antiperovskite Rb₃OBr by PBEsol -> elastic constant C44 8.23 GPa, Poisson's ratio (Hill average) 0.250, longitudinal speed of sound in a polycrystal 3.058 km/s, transverse speed of sound in a polycrystal 1.766 km/s, elastic Debye temperature 183.1 K
tetragonal HgW₈ (space group I4/mmm) by PET-MAD-S 1.6 (machine-learned potential) -> elastic constant C44 123.2 GPa, Poisson's ratio (Hill average) 0.323
SrCaNI (space group R-3m) by PET-OMAD-S+D3(BJ) (machine-learned potential) -> elastic constant C44 35.09 GPa, Poisson's ratio (Hill average) 0.233, longitudinal speed of sound in a polycrystal 4.617 km/s, transverse speed of sound in a polycrystal 2.724 km/s, elastic Debye temperature 316.4 K
delafossite AlAgO₂ (space group R3̄m), at 3 GPa by PET-OMAD-S (machine-learned potential) -> elastic constant C44 17.66 GPa, Poisson's ratio (Hill average) 0.342
BaCo2Si2 (space group I4/mmm) by PET-OMat-S (machine-learned potential) -> elastic constant C44 52.35 GPa, Poisson's ratio (Hill average) 0.233, longitudinal speed of sound in a polycrystal 5.075 km/s, transverse speed of sound in a polycrystal 2.996 km/s, elastic Debye temperature 370.2 K
Be2SeTe (space group I-42d) by GFN1-xTB (tight binding) -> elastic constant C44 79.31 GPa, Poisson's ratio (Hill average) 0.206, longitudinal speed of sound in a polycrystal 5.889 km/s, transverse speed of sound in a polycrystal 3.585 km/s, elastic Debye temperature 440.1 K
tetragonal TaZr₂Si₂ (space group P4/mbm) by PET-OMat-S (machine-learned potential) -> elastic constant C44 108.0 GPa, Poisson's ratio (Hill average) 0.241, longitudinal speed of sound in a polycrystal 5.973 km/s, transverse speed of sound in a polycrystal 3.487 km/s, elastic Debye temperature 441.7 K
tetragonal ZnAg₂GeTe₄ (space group I4̄) by MACE-MPA-0 (machine-learned potential) -> elastic constant C44 17.86 GPa, Poisson's ratio (Hill average) 0.344, longitudinal speed of sound in a polycrystal 3.071 km/s, transverse speed of sound in a polycrystal 1.496 km/s, elastic Debye temperature 158.1 K
tetragonal InSr₂BaO (space group P4/mmm) by SevenNet-0 (machine-learned potential) -> elastic constant C44 21.86 GPa, Poisson's ratio (Hill average) 0.302, longitudinal speed of sound in a polycrystal 3.908 km/s, transverse speed of sound in a polycrystal 2.079 km/s, elastic Debye temperature 222.2 K
cubic Ca₃GeO₅ (space group P4̄3m) by PBEsol -> elastic constant C44 45.16 GPa, Poisson's ratio (Hill average) 0.363, longitudinal speed of sound in a polycrystal 6.368 km/s, transverse speed of sound in a polycrystal 2.956 km/s, elastic Debye temperature 409.6 K
tetragonal CoNiCu₂ (space group P4/mmm) by MACE-MPA-0 (machine-learned potential) -> elastic constant C44 110.5 GPa, Poisson's ratio (Hill average) 0.309, longitudinal speed of sound in a polycrystal 5.319 km/s, transverse speed of sound in a polycrystal 2.798 km/s, elastic Debye temperature 412.5 K
HfTi2Li3 (space group P4/mmm) by PET-OMat-S (machine-learned potential) -> elastic constant C44 44.85 GPa, Poisson's ratio (Hill average) 0.317
rhombohedral Sn₂AlLiO₆ (space group R3) by rigid-ion Morse (force field) -> elastic constant C44 96.38 GPa, Poisson's ratio (Hill average) 0.246, longitudinal speed of sound in a polycrystal 7.199 km/s, transverse speed of sound in a polycrystal 4.179 km/s, elastic Debye temperature 628.7 K
tetragonal In₄GaN₅ (space group I4̄m2) by PBEsol -> elastic constant C44 86.45 GPa, Poisson's ratio (Hill average) 0.318, Vickers hardness (empirical estimate) 8.964 GPa, longitudinal speed of sound in a polycrystal 5.717 km/s, transverse speed of sound in a polycrystal 2.951 km/s, elastic Debye temperature 402.6 K
trigonal Ag₃KSe₂ (space group P3̄m1) by PET-MAD-S 1.6 (machine-learned potential) -> elastic constant C44 11.04 GPa, Poisson's ratio (Hill average) 0.271, longitudinal speed of sound in a polycrystal 2.369 km/s, transverse speed of sound in a polycrystal 1.327 km/s, elastic Debye temperature 142.1 K
Zr5Zn (space group P-62m) by MACE-MPA-0 (machine-learned potential) -> elastic constant C44 39.52 GPa, Poisson's ratio (Hill average) 0.343, longitudinal speed of sound in a polycrystal 4.535 km/s, transverse speed of sound in a polycrystal 2.218 km/s, elastic Debye temperature 265.6 K